Computed values

## Al3CuIrNi (P4mm)
PBEsol results
remark: without LO-TO splitting
ω_max(Γ): 405 cm-1